At the r2SCAN+rVV10 level, the reaction SiCl3CH3(g) → SiCl2CH3* + Cl* (dissociative adsorption; SiCl2CH3 goes to the C atom and Cl to the Si atom) at an atom of a step's edge and a top atom bonded to it (bare C and bare Si) on 4H-SiC(0001) with single-bilayer steps and hydrogen passivation everywhere but the reaction site (lateral cell area of 2.62 nm²) shows a d(Si–C) at the TS (bond formed) of 2.81 Å, a d(Cl–Si) at the TS (bond formed) of 2.21 Å, a d(Si–Cl) at the TS (bond cleaved) of 2.30 Å and a lower bound on the TS imaginary frequency of 97 1/cm.